Calculated properties

Crystal	Symmetry	System	Method	Remark	Result
MgSm2Y	P4mm	-	HSE06	-	lowest q = 0 optical phonon frequency ν_opt (minus sign if imaginary) 51.54 cm^-1
Ir3V	Pm-3m	-	HSE06	-	lowest q = 0 optical phonon frequency ν_opt (minus sign if imaginary) 118.2 cm^-1
Au2BaO4	I41/a	ε = +2.4% along [001], all other strain components zero	r2SCAN	-	lowest q = 0 optical phonon frequency ν_opt (minus sign if imaginary) 81.86 cm^-1; average ε_∞ 5.951; mean long-wavelength refractive index 2.439
AuGaTi	F-43m	cell parameters taken from HfAuGa	HSE06	-	lowest q = 0 optical phonon frequency ν_opt (minus sign if imaginary) 154.9 cm^-1
L12 CrPd3	-	under +6.75% shear between [110] and [001]	r2SCAN	not the ground state	lowest q = 0 optical phonon frequency ν_opt (minus sign if imaginary) 127.0 cm^-1
CdSe2Sn2Te	P3m1	-	PBEsol	-	lowest q = 0 optical phonon frequency ν_opt (minus sign if imaginary) 55.43 cm^-1
C3Nb2Ta3Ti	P3m1	-	PBEsol	-	lowest q = 0 optical phonon frequency ν_opt (minus sign if imaginary) -31.00 cm^-1
Ga2Se2Te	I41md	-	PBEsol	-	lowest q = 0 optical phonon frequency ν_opt (minus sign if imaginary) 38.77 cm^-1; orientation-averaged phonon thermal conductivity at room temperature 1.588 W m⁻¹ K⁻¹; lattice thermal conductivity perpendicular to the c axis at room temperature 1.629 W m⁻¹ K⁻¹; κ_ph ∥ c at room temperature 1.506 W m⁻¹ K⁻¹; average lattice thermal conductivity of the isotopically pure crystal at room temperature 1.604 W m⁻¹ K⁻¹